{"formula": "Pt3Se4", "sg": "R-3m, No. 166", "xc": "DFT-HSE06", "D(E) averaged from about 0.4 eV below to about 0.4 eV above E_F [states/eV per atom]": 0.264}
{"formula": "Ag2Cu3", "sg": "P4_2/m, No. 84", "case": "neutral copper vacancy (V_Cu) (next to 4 Ag and 8 Cu), 30-atom cell, Ag-rich growth conditions", "xc": "vdW-DF2", "remark": "doubtful: it includes the strain energy of another functional's geometry", "formation enthalpy [eV]": 0.4}
{"formula": "ZrCuAl(10-10)", "sg": "P-62m, No. 189", "case": "17.0 Å slab", "xc": "DFT-r2SCAN", "mean NN distance [Å]": 2.578, "z_max − z_min of the slab's atomic positions [Å]": 15.74, "shortest interatomic distance d_min [Å]": 2.504}
{"formula": "hexagonal BaFeO3", "xc": "MS1", "D(E) averaged from about 0.4 eV below to about 0.4 eV above E_F [states/eV per atom]": 0.206, "spin polarization near E_F [%]": -98.46, "largest local magnetic moment (spin contribution) [μ_B]": 3.891}
{"formula": "ordered K0.5Li0.5Br(010)", "sg": "Cmcm, No. 63", "case": "14.5 Å slab", "xc": "DFT-HSE06", "mean NN distance [Å]": 2.703, "z_max − z_min of the slab's atomic positions [Å]": 13.09, "shortest interatomic distance d_min [Å]": 2.442}
{"formula": "PuCo2Si2", "sg": "Fmmm, No. 69", "case": "neutral cobalt antisite on the plutonium site (Co_Pu), 30-atom simulation cell", "xc": "DFT-PBEsol", "average displacement of first-nearest-neighbor atoms away from the defect site [Å]": -0.009, "maximum host-atom displacement [Å]": 0.032}
{"formula": "SrCl4", "sg": "P-1, No. 2", "case": "tellurium replacing chlorine (Te_Cl) (site 3 of 4), 1 out of 24", "xc": "DFT-r2SCAN", "cell parameter a [Å]": 5.356, "b-axis length [Å]": 7.979, "lattice parameter c [Å]": 7.945, "⟨d_NN⟩ at the dopant site [Å]": 2.439, "relative change in volume per atom [%]": 2.626}
{"formula": "Pb2Cd2S3Te", "sg": "Cm", "case": "(010) surface, 10.2 Å film", "xc": "HSEsol+SOC", "remark": "doubtful: the cells may differ in a second way, such as a distortion that only some of them made, so their differences needn't come from the stated change", "theoretical bandgap energy [eV]": 1.4}
{"formula": "MoAlN2", "sg": "P3m1", "case": "(11-20) surface, 7.5 Å film", "xc": "DFT-HSE06", "theoretical bandgap energy [eV]": 0.0}
{"formula": "Y2Pt6Si(100)", "sg": "C2/m, No. 12", "case": "9.3 Å slab", "xc": "DFT-HSE06", "work function Φ [eV]": 4.1}
{"formula": "Li2BaGeO4(100)", "sg": "I-42m, No. 121", "case": "10.8 Å slab", "xc": "r²SCAN+D3(BJ)-ATM", "theoretical bandgap energy [eV]": 3.6}
{"formula": "beta-Nb2C", "sg": "P-31m, No. 162", "case": "tungsten replacing niobium (W_Nb), 1 out of 18", "xc": "DFT-PBEsol", "substitution energy E_sub [eV]": 0.4}
{"formula": "Ti4ZnGeC2", "sg": "P-6m2, No. 187", "case": "boron replacing carbon (B_C), 1 out of 8", "xc": "DFT-PBEsol", "substitution energy E_sub [eV]": 1.4}
{"formula": "PbCd4Te5(100)", "sg": "Imm2, No. 44", "case": "9.2 Å slab", "xc": "HSE12", "theoretical bandgap energy [eV]": 2.2}
{"formula": "TiNb2V3N6", "sg": "P1, No. 1", "case": "neutral vanadium vacancy (Vac_V) (site 3 of 3), 36-atom simulation cell", "xc": "MS1", "D(E) averaged from about 0.4 eV below to about 0.4 eV above E_F [states/eV per atom]": 0.360, "spin polarization near E_F [%]": 7.52, "net spin magnetic moment per cell [μ_B]": 7.995, "largest local magnetic moment (spin contribution) [μ_B]": 1.549}
{"formula": "Ba4Au3", "sg": "P-1", "xc": "DFT-r2SCAN", "cell parameter a [Å]": 4.779, "b-axis length [Å]": 8.173, "lattice parameter c [Å]": 8.931}